Simulation summary

At the r2SCAN+rVV10 level, BiCuHgOSe2 (P21/m) shows a crystallographic density D$_x$ of 8.92 g/cc, an energy above the convex hull of competing phases of 126 meV/atom and an energy of cohesion of 3.08 eV atom⁻¹.
According to r2SCAN+U, LuFeF6 (Fm-3m) has a heat of formation of -3.48 eV atom⁻¹.
According to HSE06, cubic AlKRb$_2$F$_6$ (#225) has a calculated minimum vertical gap between the valence and conduction bands of 8.92 eV.
At the r2SCAN+U level, tetragonal VInCl$_2$F$_2$ (#123) shows a calculated minimum vertical gap between the valence and conduction bands of 1.02 eV.
According to r2SCAN, cubic barium fluorozirconate (#225) has a net magnetization of 0.00 Bohr magnetons per atom.
According to r2SCAN+D4, triclinic NH$_4$PCl$_4$ (#1) has a calculated bandgap energy of 4.06 eV.
At the r2SCAN level, tetragonal IrRh$_3$Eu$_2$As$_4$ (#115) shows a heat of formation of -0.87 eV atom⁻¹.
At the r2SCAN level, tetragonal Cr$_2$LuGe$_2$ (#139) shows a crystallographic density D$_x$ of 8.08 g/cc, an energy above the convex hull of competing phases of -31 meV/atom, an energy of cohesion of 4.26 eV atom⁻¹ and a Fermi-level density of states of 0.42 per eV per atom.
According to r2SCAN+rVV10, monoclinic SnZrK$_2$S$_4$ (#13) has a cell volume per atom of 24.9 Å³/atom.
At the r2SCAN level, KPdO3 (R-3) (remark: the magnetic order is undecided) shows a net magnetization of 0.20 Bohr magnetons per atom.
According to HSE06, 2H-tungsten(IV) selenide (#194) has a calculated minimum vertical gap between the valence and conduction bands of 2.03 eV. Experimentally, WSe2 (P63/mmc) has a smallest direct gap of 1.78 eV (2H, single crystal, 117 K, A exciton series limit, n = 2 to 5, thickness above 200 nm, exciton absorption series).
At the PBE level, MnCr2O6 (P42/mnm) shows a net magnetization of 0.11 Bohr magnetons per atom.